Simulation summary

[GGA-PBEsol] monoclinic Mg4Cd2S5O (Cm, monoclinic): hole mass (harmonic mean over directions) = 0.510 m_e, shear modulus (Hill average) = 18.46 GPa, Young's modulus (Hill average) = 50.35 GPa, highest zone-centre vibration of the computed cell = 481.9 cm⁻¹, energy of mixing from CdMg2O3 and CdMg2S3 in the P3m1 structure = 33.82 meV/atom, Poisson's ratio (Hill average) = 0.364
[r²SCAN] tetragonal ordered NaBa0.5Sr0.5Bi (P-4m2, tetragonal): hole mass (harmonic mean over directions) = 1.059 m_e